crystal & space group & system & functional & remark & result \\
\hline
reaction Cu(iPr-amd)* → Cu(CH3CH(CH2)NC(CH3)NCH(CH3)CH3)* + H* on Al-terminated θ-CuAl2(001) precovered with 21.9 Cu per nm² & - & 1.83 nm² cell, iPr-amd: N,N'-diisopropylacetamidinate & rev-vdW-DF2 & this method missed its lab check on clean surfaces' barriers; the surface itself rearranges; the layer rearranges into a lower form than its reference; counts from the reactant's rearranged layer; the top may be too high, as its layer is in a higher form than the reactant's; the layer is metastable & activation barrier from the adsorbed reactant 1.27 eV \\
gaseous Ru(OMe)3⁻ & - & triplet, anion of: trimethoxoruthenium & r²SCAN-D4//ωB97X-D3(BJ) & a ground state's spin is unsure & electronic energy of the singlet relative to the triplet 0.13 eV; electronic energy of the quintet relative to the triplet 0.26 eV \\
cristobalite-like germanium diselenide & No. 122 & W dopant on a Ge site & r²SCAN+rVV10 & - & Bader charge of the W atom (defect charge +2) 1.47 e; Bader charge of the W atom (defect charge +1) 1.40 e; Bader charge of the W atom (defect charge 0) 1.30 e \\
amorphous Al$_{2}$O$_{3}$ surface with an OH density of 7.2 nm⁻² & - & reaction MoCl5 → MoCl4* + Cl* at a full inhibitor layer of 1-octanethiol (bound by OctSH + OH* → C8H17S* + H2O; 4.5 per nm²), less one molecule per cell,, A = 1.11 nm² per cell & optB88-vdW//r²SCAN+rVV10 & not checked against measurements; from a constrained structure, not a true saddle; one patch of a glass that a learned potential made; the slab has a lower form & transition-state energy (relative to the separated reactants) 0.13 eV; activation barrier (from the adsorbed state) 1.45 eV; shift of the transition-state energy by the inhibitor (inhibited less uninhibited surface, each at its best site) 1.71 eV \\
gaseous BCl2(NSi2H6) & - & name: dichloro(disilylamino)borane & r²SCAN-D4//ωB97X-D3(BJ) & this method's mean absolute error is over its lab check's limit & vertical ionization energy 9.98 eV \\
gaseous PCl2 & - & name: phosphorus dichloride & ωB97M-V without VV10//ωB97X-D3(BJ) & - & dipole moment 0.66 D \\
underdense amorphous InGaZnO$_{4}$ of density 5.53 g/cm³ & - & O atom (neighbours Zn at 1.91 Å (which has 4 O), Ga at 1.92 Å (5 O), Zn at 2.00 Å (4 O), Ga at 2.09 Å (4 O); 2.44 Å from the defect) at interstitial H (charge -1; as H on metal; nearest metals Ga at 1.6 Å, Zn at 2.0 Å, Ga at 2.6 Å, Zn at 3.1 Å and In at 3.2 Å) & HSE06 on r²SCAN geometries & such values missed their lab check; a learned potential made the glass; usually not the lowest form at this charge & quadrupole coupling C_Q of ¹⁷O 2.66 MHz; field-gradient asymmetry η 0.24 \\
dissociation of adsorbed CH$_{3}$CH$_{2}$CH$_{3}$ into adsorbed CH$_{3}$CH$_{2}$CH$_{2}$ and H on Si/Ti-terminated C54 TiSi$_{2}$(131) (a < b < c setting) & - & - & rev-vdW-DF2 & not checked against measurements & reaction energy (each species adsorbed separately) 0.22 eV \\